r2SCAN meta-GGA gives a Ga atom (bonded to 4 O; 3.99 Å from the defect) at interstitial H (charge +1; as a hydroxyl; nearest metals Ga at 2.2 Å, Zn at 2.3 Å, Zn at 2.4 Å, In at 3.1 Å and Ga at 3.1 Å) in low-density amorphous InGaZnO4 (4.75 g/cm³) (remark: not checked against measurements; a learned potential made the glass; includes a lasting rearrangement of the glass; without the cell's charged background, about 0.2 eV higher per unit of positive charge; with the core hole its sign may differ) an initial-state contribution to the Ga 1s binding energy shift from the average over Ga atoms in the defect-free film of -0.03 eV and a Ga 1s BE shift (initial state only, same atom, defective minus pristine) of 0.14 eV.